A Ga atom (bonded to 4 O; 3.91 Å from the defect) at an O vacancy (charge 0; the missing O was bonded to 3 Ga; nearest metals Ga at 1.7 Å, Ga at 1.9 Å, Ga at 3.1 Å, Ga at 3.2 Å and Ga at 3.7 Å) in non-crystalline Ga2O3 was studied in HSE06 on r2SCAN geometries (remark: such values missed their lab check; a learned potential made the glass; includes a lasting rearrangement of the glass), where its quadrupole coupling C_Q of ⁷¹Ga equals 28.1 MHz.
Within DFT (r2SCAN), a Ga atom (bonded to 4 O; 3.04 Å from the defect) at an O vacancy holding two H (charge 0; as two H on metals; the missing O was bonded to 1 Ga and 3 Zn; nearest metals Zn at 1.7 Å, Zn at 1.9 Å, Zn at 2.5 Å, Ga at 3.1 Å and In at 3.4 Å) in non-crystalline InGaZnO4 (remark: such values missed their lab check; a learned potential made the glass; the sign means little, as η is near 1) is found to have a quadrupole coupling C_Q of ⁷¹Ga of -18.0 MHz and a field-gradient asymmetry η of 0.99.
Within LAK on r2SCAN geometries, a Ga atom (bonded to 4 O; 3.05 Å from the defect) at an O vacancy (charge +2; the missing O was bonded to 2 In and 1 Ga; nearest metals In at 2.1 Å, In at 2.7 Å, Ga at 3.0 Å, Ga at 3.1 Å and Ga at 3.2 Å) in amorphous InGaO_x (In/Ga = 1/1) (remark: such values missed their lab check; a learned potential made the glass; includes a lasting rearrangement of the glass) is found to have a quadrupole coupling C_Q of ⁷¹Ga of -15.0 MHz.
Within HSE06 on r2SCAN geometries, a Ga atom (bonded to 5 O; 2.47 Å from the defect) at interstitial H (charge -1; as a hydroxyl; nearest metals Zn at 2.4 Å, Ga at 2.5 Å, Zn at 3.0 Å, In at 3.2 Å and Ga at 3.3 Å) in amorphous mixed oxide of indium, gallium and zinc in the atomic proportions 4:2:3 (remark: such values missed their lab check; a learned potential made the glass; it may ionize in a larger cell; metals trap two of the electrons, and in HSE06 such forms are almost never as stable as charge +1; includes a lasting rearrangement of the glass) is found to have a quadrupole coupling C_Q of ⁷¹Ga of 8.5 MHz.
Within r2SCAN with semicore states, a Ga atom (bonded to 4 O at 1.83 to 1.87 Å) in amorphous InGaO_x (In/Ga = 1/2) (non-defective cell, melt-quench realization 2) (remark: such values missed their lab check; a learned potential made the glass) is found to have a quadrupole coupling C_Q of ⁷¹Ga of 9.3 MHz.